Calculated properties

When TaWN (space group P3m1, No. 156) is calculated with r2SCAN, the ρ × λ (directional average) is 6.469 10⁻¹⁶ Ω m², the basal-plane resistivity scaling figure of merit (ρ0λ) is 6.985 10⁻¹⁶ Ω m², the ρλ along the c-axis is 5.636 10⁻¹⁶ Ω m², the Hill-averaged Poisson ratio is 0.389, the longitudinal sound velocity vl (polycrystalline) is 5.062 km/s and the polycrystalline transverse sound velocity is 2.155 km/s. We ran PBEsol on MoSiC2 (space group R3m, No. 160) and found that its ρ × λ (directional average) is 18.95 10⁻¹⁶ Ω m², its basal-plane resistivity scaling figure of merit (ρ0λ) is 15.18 10⁻¹⁶ Ω m², its ρλ along the c-axis is 37.68 10⁻¹⁶ Ω m², its Hill-averaged Poisson ratio is 0.308, its longitudinal sound velocity vl (polycrystalline) is 8.137 km/s and its polycrystalline transverse sound velocity is 4.285 km/s. When HfNbCN (space group P3m1, No. 156) is calculated with PBEsol, the ρ × λ (directional average) is 25.18 10⁻¹⁶ Ω m², the basal-plane resistivity scaling figure of merit (ρ0λ) is 36.96 10⁻¹⁶ Ω m², the ρλ along the c-axis is 15.37 10⁻¹⁶ Ω m², the Hill-averaged Poisson ratio is 0.260, the longitudinal sound velocity vl (polycrystalline) is 6.820 km/s and the polycrystalline transverse sound velocity is 3.882 km/s. When NiAs-type scandium monotelluride is calculated with PBEsol, the ρ × λ (directional average) is 17.41 10⁻¹⁶ Ω m², the basal-plane resistivity scaling figure of merit (ρ0λ) is 21.82 10⁻¹⁶ Ω m², the ρλ along the c-axis is 12.40 10⁻¹⁶ Ω m², the Hill-averaged Poisson ratio is 0.282, the longitudinal sound velocity vl (polycrystalline) is 4.504 km/s and the polycrystalline transverse sound velocity is 2.483 km/s. When InCu2Sb (space group P-6m2, No. 187) is calculated with PBEsol, the ρ × λ (directional average) is 11.27 10⁻¹⁶ Ω m², the basal-plane resistivity scaling figure of merit (ρ0λ) is 10.07 10⁻¹⁶ Ω m², the ρλ along the c-axis is 14.80 10⁻¹⁶ Ω m², the Hill-averaged Poisson ratio is 0.322, the longitudinal sound velocity vl (polycrystalline) is 4.139 km/s and the polycrystalline transverse sound velocity is 2.120 km/s. We ran PBEsol on AlB2-type VB2 (space group P6/mmm) and found that its ρ × λ (directional average) is 7.111 10⁻¹⁶ Ω m², its basal-plane resistivity scaling figure of merit (ρ0λ) is 7.597 10⁻¹⁶ Ω m², its ρλ along the c-axis is 6.303 10⁻¹⁶ Ω m², its Hill-averaged Poisson ratio is 0.167, its longitudinal sound velocity vl (polycrystalline) is 11.07 km/s and its polycrystalline transverse sound velocity is 7.002 km/s. When NbTa3 (space group P4/mmm) is calculated with PBEsol, the ρ × λ (directional average) is 4.207 10⁻¹⁶ Ω m², the basal-plane resistivity scaling figure of merit (ρ0λ) is 4.274 10⁻¹⁶ Ω m², the ρλ along the c-axis is 4.079 10⁻¹⁶ Ω m², the Hill-averaged Poisson ratio is 0.357, the longitudinal sound velocity vl (polycrystalline) is 4.380 km/s and the polycrystalline transverse sound velocity is 2.064 km/s. When IrCu (space group P-6m2) is calculated with r2SCAN, the ρ × λ (directional average) is 6.486 10⁻¹⁶ Ω m², the basal-plane resistivity scaling figure of merit (ρ0λ) is 5.869 10⁻¹⁶ Ω m², the ρλ along the c-axis is 8.213 10⁻¹⁶ Ω m², the Hill-averaged Poisson ratio is 0.341, the longitudinal sound velocity vl (polycrystalline) is 4.857 km/s and the polycrystalline transverse sound velocity is 2.385 km/s.